Computed values

r²SCAN predicts that AlIn4P4Sb (No. 160) has an a-axis lattice constant of 4.196 Å, a cell length c of 51.77 Å, a volumetric mass density of 4.618 g/cc, a ⟨dNN⟩ of 2.529 Å, a min. P–1NN distance of 2.358 Å and a distance from P to its farthest first-shell neighbor of 2.566 Å.